amorphous InGaZnO4, In atom (bonded to 4 O; to 5 O without the defect; 2.67 Å from the defect) at an O vacancy (charge +2; the missing O was bonded to 2 In and 2 Ga; nearest metals Ga at 2.2 Å, In at 2.3 Å, Ga at 2.3 Å, In at 2.7 Å and Zn at 3.0 Å)
functional: r²SCAN
remark: such values missed their lab check, which had only other elements; a learned potential made the glass; includes a lasting rearrangement of the glass
quadrupole coupling C_Q of ¹¹⁵In: 184 MHz
field-gradient asymmetry η: 0.88

amorphous indium gallium zinc oxide with an atomic ratio of In:Ga:Zn = 5:1:3, In atom (bonded to 6 O; to 5 O without the defect; 3.40 Å from the defect) at interstitial H (charge -1; as H on metal; nearest metals In at 1.8 Å, Ga at 2.0 Å, Ga at 2.6 Å, Zn at 2.8 Å and In at 3.4 Å)
functional: HSE06 on r2SCAN geometries
remark: such values missed their lab check, which had only other elements; a learned potential made the glass; usually not the lowest form at this charge
quadrupole coupling C_Q of ¹¹⁵In: 263 MHz

amorphous In$_2$O$_3$ (a-In$_2$O$_3$), In atom (bonded to 6 O; to 4 O without the defect; 2.75 Å from the defect) at interstitial H (charge -1; as a hydroxyl; nearest metals In at 2.6 Å, In at 2.6 Å, In at 2.8 Å, In at 2.9 Å and In at 3.0 Å)
functional: HSE06 on r2SCAN geometries
remark: such values missed their lab check, which had only other elements; a learned potential made the glass; it may ionize in a larger cell; metals trap two of the electrons, and in HSE06 such forms are almost never as stable as charge +1; includes a lasting rearrangement of the glass
quadrupole coupling C_Q of ¹¹⁵In: -203 MHz

amorphous indium gallium zinc oxide with an atomic ratio of In:Ga:Zn = 4:1:1, In atom (neighbours O at 2.10, 2.11, 2.13, 2.16 and 2.19 Å; nearest metal Zn at 3.06 Å; 2.42 Å from the defect) at an O vacancy (charge +2; the missing O was bonded to 3 In and 1 Zn; nearest metals In at 2.4 Å, In at 2.6 Å, Zn at 2.6 Å, In at 2.7 Å and In at 3.3 Å)
functional: r²SCAN
remark: such values missed their lab check, which had only other elements; a learned potential made the glass; the sign means little, as η is near 1
quadrupole coupling C_Q of ¹¹⁵In: 227 MHz
field-gradient asymmetry η: 0.90

amorphous indium gallium zinc oxide with an atomic ratio of In:Ga:Zn = 3:1:2, In atom (bonded to 5 O; 2.53 Å from the defect) at interstitial H (charge +1; as a hydroxyl; nearest metals Zn at 2.4 Å, In at 2.5 Å, Ga at 2.6 Å, Ga at 2.9 Å and In at 2.9 Å)
functional: r²SCAN
remark: such values missed their lab check, which had only other elements; a learned potential made the glass; includes a lasting rearrangement of the glass
quadrupole coupling C_Q of ¹¹⁵In: 77 MHz
field-gradient asymmetry η: 0.89

amorphous indium gallium zinc oxide with an atomic ratio of In:Ga:Zn = 10:1:1, In atom (with a share of the trapped electrons; neighbours O at 2.06, 2.14 and 2.19 Å; nearest metal In at 3.07 Å; 3.76 Å from the defect) at interstitial H (charge -1; as a hydroxyl; nearest metals In at 2.6 Å, In at 2.7 Å, In at 2.7 Å, In at 2.8 Å and In at 2.9 Å)
functional: LAK on r2SCAN geometries
remark: such values missed their lab check, which had only other elements; a learned potential made the glass; it may ionize in a larger cell; metals trap two of the electrons, and in HSE06 such forms are almost never as stable as charge +1
quadrupole coupling C_Q of ¹¹⁵In: -195 MHz
field-gradient asymmetry η: 0.52